Calculated properties

## tetragonal AuRhTa2 in No. 99
DFT-r2SCAN results
Bader volume averaged over Ta sites: 15.1 Å³
Bader volume averaged over Rh sites: 17.2 Å³
Bader volume averaged over Au sites: 19.5 Å³

## monoclinic AuRbI2Cl2 in No. 14
r2SCAN+rVV10 results
Bader volume averaged over Rb sites: 29.5 Å³
Bader volume averaged over Au sites: 25.2 Å³
Bader volume averaged over I sites: 45.5 Å³
Bader volume averaged over Cl sites: 33.5 Å³

## monoclinic Ga5Ag6 in No. 12
DFT-r2SCAN results
Bader volume averaged over Ag sites: 18.7 Å³
Bader volume averaged over Ga sites: 16.2 Å³

## K2LaNb6Cl18 in R-3
DFT-r2SCAN results
Bader volume averaged over K sites: 23.5 Å³
Bader volume averaged over La sites: 21.1 Å³
Bader volume averaged over Nb sites: 14.0 Å³
Bader volume averaged over Cl sites: 28.5 Å³

## Nb3Rh in Pm-3n
DFT-r2SCAN results
Bader volume averaged over Nb sites: 15.6 Å³
Bader volume averaged over Rh sites: 21.4 Å³

## tetragonal Sn6Mn4Ca in No. 121
DFT-r2SCAN results
Bader volume averaged over Ca sites: 15.6 Å³
Bader volume averaged over Mn sites: 14.4 Å³
Bader volume averaged over Sn sites: 28.5 Å³

## monoclinic MoLiP2O7 in No. 4
r2SCAN+U results
Bader volume averaged over Li sites: 3.5 Å³
Bader volume averaged over Mo sites: 12.8 Å³
Bader volume averaged over P sites: 2.8 Å³
Bader volume averaged over O sites: 16.3 Å³

## cubic Ru3ThC in No. 221
DFT-r2SCAN results
Bader volume averaged over Th sites: 18.4 Å³
Bader volume averaged over Ru sites: 15.9 Å³
Bader volume averaged over C sites: 8.3 Å³

## cubic Ga8Cu3V2 in No. 220
DFT-r2SCAN results
Bader volume averaged over V sites: 10.9 Å³
Bader volume averaged over Cu sites: 13.5 Å³
Bader volume averaged over Ga sites: 17.2 Å³

## MgV6O15 in Cm
r2SCAN+U results
Bader volume averaged over Mg sites: 5.3 Å³
Bader volume averaged over V sites: 6.9 Å³
Bader volume averaged over O sites: 14.5 Å³

## Zr2NiAl3 in P63/mmc
DFT-r2SCAN results
Bader volume averaged over Zr sites: 16.5 Å³
Bader volume averaged over Ni sites: 21.5 Å³
Bader volume averaged over Al sites: 15.0 Å³

## orthorhombic GaSr2GeTe5 in No. 36
r2SCAN+rVV10 results
Bader volume averaged over Sr sites: 20.3 Å³
Bader volume averaged over Ga sites: 17.6 Å³
Bader volume averaged over Ge sites: 20.2 Å³
Bader volume averaged over Te sites: 41.2 Å³

## triclinic C6H9N15O4 in No. 2
r2SCAN+rVV10 results
Bader volume averaged over C sites: 6.1 Å³
Bader volume averaged over H sites: 2.7 Å³
Bader volume averaged over O sites: 15.4 Å³
Bader volume averaged over N sites: 12.5 Å³

## monoclinic PaMn2Tl3Te6 in No. 12
r2SCAN+rVV10 results
Bader volume averaged over Tl sites: 31.4 Å³
Bader volume averaged over Mn sites: 14.4 Å³
Bader volume averaged over Pa sites: 22.1 Å³
Bader volume averaged over Te sites: 38.7 Å³

## orthorhombic SnIn2AgBa in No. 44
DFT-r2SCAN results
Bader volume averaged over Ba sites: 29.2 Å³
Bader volume averaged over Ag sites: 25.9 Å³
Bader volume averaged over In sites: 27.6 Å³
Bader volume averaged over Sn sites: 32.4 Å³

## CuAu in Pmma
DFT-r2SCAN results
Bader volume averaged over Cu sites: 10.9 Å³
Bader volume averaged over Au sites: 18.1 Å³